Computed values

compound, space group, system, method, result
(100)-oriented L21 InAu2Y surface, -, "terminated by a half-occupied layer of Au, with YIn beneath", r²SCAN, out-of-plane displacement of outer gold atoms (positive away from the slab centre) -0.26 Å
(010)-oriented TiAg2SrS4 surface, "I222, no. 23", "terminated by 2 S, with SrAg2Ti beneath", r²SCAN, out-of-plane displacement of outer sulfur atoms (positive away from the slab centre) 0.08 Å
ScRhGe, Pnma, "(100) surface, ending in Sc over Rh", r²SCAN, out-of-plane displacement of outer scandium atoms (positive away from the slab centre) -0.28 Å
GeSb4Te4, P-3m1, "(10-11) surface, ending in Te over Sb and Te", r2SCAN+rVV10, out-of-plane displacement of outer tellurium atoms (positive away from the slab centre) 0.17 Å